Simulation summary

With r2SCAN+rVV10, we obtain for Si_N in P4N3Cl11 [R3] (1 out of 6) (remark: doubtful: it includes the strain energy of another functional's geometry) a substitutional energy of 3.38 eV.
Calculations on Cu substituting for Ag in Ru2NiAg [Cmmm] (1 in 9) with MACE-MPA-0 (machine-learned potential) yield a substitutional energy of -0.91 eV.
With HSE06, we obtain for Cl substituting for Se (site 5 of 6) in Rb2ZnP2Se6 [P-1] (1 in 24) (remark: doubtful: it includes the strain energy of another functional's geometry) a substitutional energy of 0.14 eV.
Calculations on Al substituting for Pb (site 4 of 4) in Pb7STe6 [P-1] (1 in 14) with r²SCAN yield a substitutional energy of 0.47 eV.
Calculations on Sb_Nb in niobium telluride (NbTe5) [Cmcm] (1 out of 6) with rVV10 yield a substitutional energy of 1.73 eV.
With r²SCAN, we obtain for Pt substituting for Ag (site 2 of 3) in Ag5Cu4 [C2/m] (1 in 20) a substitutional energy of -0.47 eV.
With PBEsol, we obtain for Te_As (4-fold site) in calcium silver copper arsenide (Ca2AgCu4As3) [C222] (1 out of 9) a substitutional energy of 0.03 eV.
Calculations on Lu_Sc in ScIrRh6 intermetallic [Fm-3m] (1 out of 4) with SevenNet-0 (machine-learned potential) yield a substitutional energy of -0.16 eV.
Calculations on Mn substituting for Ni in Heusler LiNi2Ge [Fm-3m] (1 in 16) with PET-OMat-S (machine-learned potential) yield a substitutional energy of 0.70 eV.
Calculations on Cd substituting for Ga (site 4 of 4) in Ga2AsSb [P1] (1 in 16) with PBEsol yield a substitutional energy of 0.82 eV.
With r²SCAN, we obtain for P_As (site 1 of 3) in In8N3As5 [Pmm2] (1 out of 10) a substitutional energy of 0.06 eV.
Calculations on Rh_Mn in Heusler MnCo2Si [Fm-3m] (1 out of 8) with HSE06 (remark: doubtful: it includes the strain energy of another functional's geometry) yield a substitutional energy of 0.13 eV.
Calculations on Pd_Pt in RuPt intermetallic [C2/m] (1 out of 18) with HSE06 yield a substitutional energy of 0.09 eV.
Calculations on Zn substituting for Fe in FePt2Ni [P4mm] (1 in 8) with PBEsol yield a substitutional energy of -0.41 eV.
With PBEsol, we obtain for Ca substituting for Ba (site 3 of 3) in Ba4Ta2O9 [P63/m] (1 in 8) a substitutional energy of -0.22 eV.
Calculations on N substituting for C (site 3 of 7) in Hf4Nb2TiC7 [Imm2] (1 in 14) with TM (remark: doubtful: it includes the strain energy of another functional's geometry) yield a substitutional energy of -2.00 eV.